1. TiAl3 [I4/mmm], Ar trapped at a vacancy of Ti, Ar next to 12 Al: PBEsol on rescaled r²SCAN geometries (remark: not checked against measurements; the lowest interstitial has a host atom off its site, which may take a high barrier to reach; in the undisturbed crystal it would dissolve less, bind to vacancies much more strongly and perhaps move faster) binding energy Eb between the vacancy and the Ar interstitial (zero-point vibrations omitted, positive if binding is favourable) 3.70 eV, trapping energy of interstitial argon at the vacancy (positive if trapping is favourable, including r2SCAN zero-point energy) 3.69 eV